Compound	Symmetry	System	Method	Result
Ga4Al2PSb5	Cm	-	r²SCAN	a-axis lattice constant 7.401 Å; lattice constant b 4.276 Å; lattice constant c 20.94 Å; mass per unit volume 4.875 g/cc; mean NN distance 2.583 Å; average distance from P to its 4 nearest neighbors 2.507 Å
Pb2SnS2Se	Pm	point defect As_{S} (site 4 of 4), 1 of 8 replaced	r²SCAN	a-axis lattice constant 5.968 Å; lattice constant b 6.007 Å; lattice constant c 9.513 Å; mean distance between the dopant and its 6 nearest neighbours 2.972 Å; relative change in mean atomic volume -1.411 %